At the LAK on r2SCAN geometries level, a Zn atom (neighbours O at 1.93, 1.95, 2.01 and 2.10 Å; nearest metal Zn at 2.76 Å; 5.08 Å from the defect) at an O vacancy (charge +1; the missing O was bonded to 1 Ga and 3 Zn; nearest metals Ga at 1.9 Å, Zn at 2.2 Å, Zn at 2.3 Å, Zn at 2.5 Å and Zn at 3.5 Å) in amorphous GaZnO_x (Ga/Zn = 1/2) (remark: a learned potential made the glass; it may ionize in a larger cell; this form is never the stable one in HSE06) shows a s contribution to the local spin moment in the PAW sphere of 0.005 electrons, an atomic p spin population (PAW sphere) of 0.004 electrons and a l = 2 spin population in the atom's PAW augmentation sphere of 0.002 electrons.
At the r2SCAN meta-GGA level, an O atom (neighbours Ga at 1.85 Å (which has 3 O), Ga at 1.89 Å (5 O), Zn at 1.94 Å (5 O); 3.2 Å from the defect) at an O vacancy holding one H (charge 0; as H on metal; the missing O was bonded to 1 In, 1 Ga and 2 Zn; nearest metals Ga at 1.8 Å, Zn at 2.1 Å, In at 2.4 Å, Zn at 2.5 Å and Ga at 3.5 Å) in amorphous InGaZnO4 (cooled at 3 K/ps) (remark: a learned potential made the glass; it may ionize in a larger cell; this form is never the stable one in HSE06) shows a s contribution to the local spin moment in the PAW sphere of 0.006 electrons and an atomic p spin population (PAW sphere) of 0.058 electrons.
At the HSE06 on r2SCAN geometries level, an O atom (neighbours Ga at 1.89 Å (which has 4 O), Zn at 2.02 Å (3 O), Ga at 2.04 Å (4 O), Zn at 2.19 Å (4 O); 2.15 Å from the defect) at an O vacancy (charge +1; the missing O was bonded to 1 Ga and 2 Zn; nearest metals Ga at 1.6 Å, Zn at 1.9 Å, Zn at 1.9 Å, Zn at 3.4 Å and Zn at 3.5 Å) in amorphous GaZnO_x (Ga/Zn = 1/1) (remark: a learned potential made the glass; this form is never the stable one in HSE06) shows a s contribution to the local spin moment in the PAW sphere of 0.009 electrons and an atomic p spin population (PAW sphere) of 0.043 electrons.
According to LAK on r2SCAN geometries, an In atom (neighbours O at 2.10, 2.16, 2.18, 2.19 and 2.20 Å; nearest metal Ga at 2.97 Å; 2.5 Å from the defect) at an O vacancy (charge +1; the missing O was bonded to 1 In, 1 Ga and 2 Zn; nearest metals Zn at 2.1 Å, Zn at 2.1 Å, In at 2.5 Å, Ga at 2.9 Å and Ga at 3.2 Å) in In-Ga-Zn oxide (amorphous, 3:1:2 metal atomic ratio) (remark: a learned potential made the glass; it may ionize in a larger cell; this form is never the stable one in HSE06) has a s contribution to the local spin moment in the PAW sphere of 0.006 electrons, an atomic p spin population (PAW sphere) of 0.002 electrons and a l = 2 spin population in the atom's PAW augmentation sphere of 0.002 electrons.
At the HSE06 on r2SCAN geometries level, a Ga atom (neighbours O at 1.81, 1.81 and 1.89 Å; nearest metal Zn at 2.68 Å; 1.83 Å from the defect) with the most spin in its sphere at an O vacancy (charge +1; the missing O was bonded to 2 Ga and 2 Zn; nearest metals Ga at 1.8 Å, Zn at 2.2 Å, Zn at 2.4 Å, Ga at 3.0 Å and Zn at 3.1 Å) in amorphous In-Ga-Zn oxide (In:Ga:Zn = 1:3:6) (remark: a learned potential made the glass; it may ionize in a larger cell; this form is never the stable one in HSE06) shows a s contribution to the local spin moment in the PAW sphere of 0.096 electrons, an atomic p spin population (PAW sphere) of 0.105 electrons and a l = 2 spin population in the atom's PAW augmentation sphere of 0.011 electrons.
At the r2SCAN meta-GGA level, an In atom (neighbours O at 2.08, 2.13, 2.18, 2.20 and 2.22 Å; nearest metal Zn at 3.04 Å; 3.1 Å from the defect) at interstitial H (charge 0; as H on metal; nearest metals In at 2.2 Å, Ga at 2.7 Å, Ga at 2.9 Å, Zn at 3.0 Å and Zn at 3.0 Å) in In-Ga-Zn oxide (amorphous, 1:3:2 metal atomic ratio) (remark: a learned potential made the glass; this form is never the stable one in HSE06) shows a s contribution to the local spin moment in the PAW sphere of -0.001 electrons, an atomic p spin population (PAW sphere) of -0.001 electrons and a l = 2 spin population in the atom's PAW augmentation sphere of 0.000 electrons.
According to LAK on r2SCAN geometries, an O atom (neighbours Ga at 1.82 Å (which has 4 O), Ga at 1.88 Å (4 O), In at 2.15 Å (4 O); 2.87 Å from the defect) at an O vacancy (charge +1; the missing O was bonded to 1 In and 3 Ga; nearest metals In at 2.0 Å, Ga at 2.1 Å, Ga at 2.2 Å, Ga at 2.4 Å and Ga at 3.1 Å) in amorphous In-Ga oxide (In:Ga = 1:2) (remark: a learned potential made the glass; this form is never the stable one in HSE06) has a s contribution to the local spin moment in the PAW sphere of 0.012 electrons and an atomic p spin population (PAW sphere) of 0.062 electrons.
At the r2SCAN meta-GGA level, an O atom (neighbours Zn at 1.92 Å (which has 4 O), Zn at 2.02 Å (4 O), Zn at 2.04 Å (4 O), In at 2.16 Å (5 O); 2.46 Å from the defect) at interstitial H (charge 0; as H on metal; nearest metals Zn at 1.8 Å, Zn at 1.8 Å, Zn at 2.4 Å, Zn at 3.0 Å and Zn at 3.1 Å) in amorphous InZnO_x (In/Zn = 1/3) (remark: a learned potential made the glass; the structure isn't a minimum in HSE06; this form is never the stable one in HSE06) shows a s contribution to the local spin moment in the PAW sphere of 0.003 electrons and an atomic p spin population (PAW sphere) of 0.090 electrons.
According to r2SCAN meta-GGA, a Ga atom (neighbours O at 1.84, 1.88, 1.92 and 1.92 Å; nearest metal Ga at 2.99 Å; 1.81 Å from the defect) at an O vacancy (charge +1; the missing O was bonded to 3 Ga; nearest metals Ga at 1.8 Å, Ga at 1.8 Å, Ga at 2.1 Å, Ga at 3.6 Å and Ga at 3.7 Å) in amorphous InGaO_x (In/Ga = 1/5) (remark: a learned potential made the glass; this form is never the stable one in HSE06) has a s contribution to the local spin moment in the PAW sphere of 0.008 electrons, an atomic p spin population (PAW sphere) of 0.008 electrons and a l = 2 spin population in the atom's PAW augmentation sphere of 0.006 electrons.
According to r2SCAN meta-GGA, a Ga atom (neighbours O at 1.84, 1.90 and 1.94 Å; H at 1.69 Å; nearest metal Ga at 2.82 Å; 1.66 Å from the defect) at an O vacancy holding one H (charge 0; as H on metal; the missing O was bonded to 3 Ga; nearest metals Ga at 1.7 Å, Ga at 2.0 Å, Ga at 2.2 Å, Ga at 3.0 Å and Ga at 3.4 Å) in Ga2O3 with an amorphous structure (remark: a learned potential made the glass; this form is never the stable one in HSE06) has a s contribution to the local spin moment in the PAW sphere of 0.042 electrons, an atomic p spin population (PAW sphere) of 0.042 electrons and a l = 2 spin population in the atom's PAW augmentation sphere of 0.013 electrons.
According to HSE06 on r2SCAN geometries, an O atom (neighbours Ga at 1.82 Å (which has 3 O), Ga at 1.86 Å (5 O), In at 2.11 Å (6 O); 3.04 Å from the defect) at an O vacancy (charge +1; the missing O was bonded to 1 Ga and 2 Zn; nearest metals Ga at 1.8 Å, Zn at 2.0 Å, Zn at 2.3 Å, Ga at 3.2 Å and Ga at 3.5 Å) in amorphous In-Ga-Zn oxide (In:Ga:Zn = 1:4:1) (remark: a learned potential made the glass; this form is never the stable one in HSE06) has a s contribution to the local spin moment in the PAW sphere of 0.005 electrons and an atomic p spin population (PAW sphere) of 0.029 electrons.
At the LAK on r2SCAN geometries level, an O atom (neighbours Zn at 1.93 Å (which has 4 O), Ga at 1.96 Å (4 O), Zn at 2.04 Å (4 O), Zn at 2.19 Å (5 O); 3.26 Å from the defect) at an O vacancy (charge +1; the missing O was bonded to 1 Ga and 2 Zn; nearest metals Zn at 1.5 Å, Ga at 2.0 Å, Zn at 2.8 Å, Ga at 3.0 Å and Zn at 3.1 Å) in amorphous Ga-Zn oxide (Ga:Zn = 2:1) (remark: a learned potential made the glass; this form is never the stable one in HSE06) shows a s contribution to the local spin moment in the PAW sphere of 0.004 electrons and an atomic p spin population (PAW sphere) of 0.057 electrons.